- Ir3Ge7 (Im-3m), electrons: r2SCAN + spin-orbit coupling (remark: The undoped crystal's own electrons and holes change the coefficient by 10 μV/K or more up to 10²⁰ per cm³ at 300 K, up to 10²¹ at 600 K and up to 10²¹ at 900 K, and the second set's often at heavier doping and lower temperature too. Those values, of which some even have their sign reversed, hang on the overlap, and on giving electrons and holes the same relaxation time. HSE06 gives these bands no gap) Seebeck coefficient at 300 K and a carrier concentration of 1e+18 cm⁻³ 38 μV K⁻¹, Seebeck coefficient at 300 K and a carrier concentration of 1e+19 cm⁻³ 38 μV K⁻¹, Seebeck coefficient at 300 K and a carrier concentration of 1e+20 cm⁻³ 36 μV K⁻¹, Seebeck coefficient at 300 K and a carrier concentration of 1e+21 cm⁻³ -21 μV K⁻¹
- cubic Ca<sub>4</sub>Mg<sub>4</sub>Fe<sub>3</sub>H<sub>22</sub> (P-43m, No. 215): r2SCAN (remark: signs depend on the cell's orientation) linear electro-optic coefficient r<sub>41</sub> 1.97 pm/V
- monoclinic MgZnTe<sub>2</sub> (Cm, No. 8): r2SCAN and r2SCAN+rVV10 (remark: signs depend on the cell's orientation) electronic contribution to the electro-optic coefficient r13 1.74 pm/V, electronic contribution to the electro-optic coefficient r51 1.80 pm/V, electronic contribution to the electro-optic coefficient r21 -1.19 pm/V, electronic contribution to the electro-optic coefficient r11 1.41 pm/V, electronic contribution to the electro-optic coefficient r62 -1.17 pm/V, electronic contribution to the electro-optic coefficient r33 -0.82 pm/V
- monoclinic K<sub>2</sub>LiBO<sub>3</sub> (C2, No. 5), at 300 kelvin: r2SCAN single-grain lattice thermal conductivity κ<sub>l</sub> (a axis, 100 nm grain) 1.1 W/m-K, lattice thermal conductivity κ<sub>L</sub> of an individual 100 nm crystallite along the b axis 0.87 W/m-K, c-axis κ<sub>ph</sub> within one 100 nm crystallite 0.88 W/m-K
- hexagonal Sm<sub>3</sub>NiGaS<sub>7</sub> (P6<sub>3</sub>, No. 173): r2SCAN average vibrational frequency of the samarium atoms 105 cm^-1, average vibrational frequency of the nickel atoms 148 cm^-1, average vibrational frequency of the gallium atoms 190 cm^-1, average vibrational frequency of the sulfur atoms 242 cm^-1
- trigonal SrRhTeO<sub>6</sub> (P312, No. 149): r2SCAN heat capacity per unit mass at constant volume and 298 K 0.404 J/g·K
- AuIrS2 (P63/mmc): r2SCAN high-frequency dielectric constant ε<sub>∞</sub> 10.8, ionic part of the relative permittivity 0.27, refraction index 3.29, linear birefringence 0.185, sub-bandgap reflectance 0.285, electronic polarizability 14.1 Å³ per formula unit
- Nb<sub>2</sub>GaC MAX phase (P6<sub>3</sub>/mmc, No. 194): r2SCAN ħω_p 4.6 eV, RMS Fermi speed 0.51 ×10⁶ m/s, N_↑(E<sub>F</sub>) + N_↓(E<sub>F</sub>) 0.45 per eV per atom, electron-phonon coupling strength 0.43, transport electron-phonon coupling constant 0.48, phonon energy at which the cumulative transport electron-phonon coupling reaches half its total 23 meV
- scheelite LuNbO4 (I41/a): r2SCAN E above hull 0.0 meV atom⁻¹, cohesive energy E<sub>c</sub> 7.11 eV/atom, mass per unit volume 7.73 g cm⁻³
- 3R-LaCuO<sub>2</sub>: r2SCAN relative change in cell parameter a (%) for a relative volume change of 1% 0.39, axial strain ε<sub>c</sub> (%) at a volume strain of 1% 0.23
- FeMo3S4 (P-1): r2SCAN and PBEsol+U strongest infrared line wavenumber 403 cm^-1, IR intensity of the most intense mode 297 km/mol, sum of IR intensities 1988 km/mol, highest LO frequency of the IR-active modes 408 cm^-1
- triclinic La<sub>4</sub>Cu<sub>6</sub>MgS<sub>10</sub> (P-1, No. 2): r2SCAN (remark: without LO-TO splitting) ω<sub>max</sub>(Γ) 337 cm^-1
- Hf2Pd2AlBi (I-42d), p-type transport: HSE06 + spin-orbit coupling peak thermoelectric power factor per relaxation time at 300 K 17 ×10¹⁰ W/(m K² s), peak thermoelectric power factor per relaxation time at 600 K 39 ×10¹⁰ W/(m K² s), peak thermoelectric power factor per relaxation time at 900 K 55 ×10¹⁰ W/(m K² s)
- trigonal MnInMoF<sub>6</sub> (P-31c, No. 163), at 300 kelvin: r2SCAN+U median heat-carrier speed in the most thermally conductive direction 1.2 km s⁻¹, median lifetime of the phonons responsible for heat conduction along the easiest heat-flow direction 1.1 ps
- orthorhombic BiNbO<sub>4</sub> (Cmc2<sub>1</sub>, No. 36), n-type conduction: r2SCAN + spin-orbit coupling Seebeck coefficient at 600 K and a carrier concentration of 1e+18 cm⁻³ -596 μV K⁻¹, Seebeck coefficient at 600 K and a carrier concentration of 1e+19 cm⁻³ -399 μV K⁻¹, Seebeck coefficient at 600 K and a carrier concentration of 1e+20 cm⁻³ -211 μV K⁻¹, Seebeck coefficient at 600 K and a carrier concentration of 1e+21 cm⁻³ -73 μV K⁻¹
- monoclinic BaBr<sub>2</sub>·2H<sub>2</sub>O (C2/c, No. 15): HSE06 high-frequency dielectric constant ε<sub>∞</sub> 2.96, refraction index 1.72, linear birefringence 0.033, sub-bandgap reflectance 0.070, electronic polarizability 13.6 Å³ per formula unit; vs lab value: refractive index 1.7266 (monoclinic)